compound & symmetry & system & method & remark & result \\
\hline
YSi (001) on AlInP₂ (112) [zincblende (110)] & - & - & r2SCAN+rVV10 with HSE06 band edges & this method failed a lab check: a barrier's change between two metals on one substrate & Schottky barrier to the conduction band 1.30 eV; Schottky barrier to the valence band 0.886 eV \\
Fm-3m ZrO2(111) on P42/nmc HfO2(101) & - & - & r2SCAN+rVV10 with HSE06 band edges & - & valence band offset Ev(ZrO₂) − Ev(HfO₂) 0.291 eV; conduction band offset Ec(ZrO₂) − Ec(HfO₂) -1.02 eV \\
Ta₃B₂ (100) deposited on SnTe (100) & - & - & r2SCAN+rVV10 & - & shortest interatomic distance across the interface 2.38 Å; interfacial dipole -0.475 eV \\
P63/mcm Y5Ge3(10-10) on P-3m1 MgAl2C2(10-11) & - & - & r2SCAN+rVV10 with HSE06 band edges & this method failed a lab check: a barrier's change between two metals on one substrate & Schottky barrier to the conduction band 1.06 eV; Schottky barrier to the valence band 1.47 eV \\
P63/mmc Sm(0001) on C2/m HgCdO2(100) & - & - & r2SCAN+rVV10 with HSE06 band edges & this method failed a lab check: a barrier's change between two metals on one substrate; 4f levels left out & Schottky barrier to the conduction band -0.0169 eV; Schottky barrier to the valence band 1.87 eV \\
amorphous Zr₀.₆Si₀.₄O₂/GaN interface & - & - & r2SCAN with hybrid band edges & a learned potential made the glass & hole barrier height 1.50 eV \\
Im-3m W(110) on R-3m Sb2Te3(0001) & - & - & r2SCAN+rVV10 & - & shortest interatomic distance across the interface 2.65 Å; interfacial dipole 0.635 eV \\
Ti₄Ta₂C₅ & C2/m, monoclinic & - & r2SCAN meta-GGA & - & shear modulus 171 GPa; E 411 GPa \\
MgZn₄Se₅ & P3m1, trigonal & (11-21) surface plane & r2SCAN meta-GGA & - & specific surface energy 0.46 J m-2 \\
RuAl (100) deposited on KNdTe₂ (10-14) & - & - & r2SCAN+rVV10 & this method failed a lab check: work of separation & work of separation 1.99 J m-2 \\
La₂Si₂O₇ (001) deposited on GeS (100) & - & - & r2SCAN+rVV10 & - & work of separation 0.489 J m-2; shortest interatomic distance across the interface 1.94 Å; interfacial dipole 0.390 eV \\
Cmcm CaAg(010) on I4/mcm KN3(100) & - & - & r2SCAN+rVV10 & this method failed a lab check: work of separation & work of separation 0.541 J m-2 \\